First-principles data

[r²SCAN+U] MgV4O10 (P-1): B0 = 73 GPa
[r²SCAN, quasi-harmonic to first order] dicobalt boride (I4/mcm): average linear CTE at 300 K (r2SCAN) = 9.5 ppm/°C, r2SCAN average linear TEC in the range 300–1000 K = 10.7 ppm/°C, r2SCAN-calculated mean Grüneisen constant at 300 K = 1.91, isochoric temperature derivative of pressure at 300 K from r2SCAN = 7.64 MPa/K